DFT results

PBEsol (partly with r2SCAN force constants) + T-matrix and Boltzmann transport run on ZnInGaO4 (space group R3m), Ce incorporated on the In sublattice, ordered model, q = +1, n_def = 1×10²⁰ cm⁻³, without phonon-carrier scattering (remark: the same calculation in r2SCAN missed its lab check on dopants that give free carriers; the defect's scattering is probably a little low; the real, disordered material conducts heat much less well) finished: defect contribution to the mean phonon scattering rate at 0.5 THz = 0.013 ns⁻¹, defect contribution to the mean phonon scattering rate at 1 THz = 0.19 ns⁻¹, defect contribution to the mean phonon scattering rate at 1.5 THz = 1.1 ns⁻¹, defect contribution to the mean phonon scattering rate at 2 THz = 5.4 ns⁻¹, defect contribution to the mean phonon scattering rate at 3 THz = 27 ns⁻¹, defect contribution to the mean phonon scattering rate at 4 THz = 44 ns⁻¹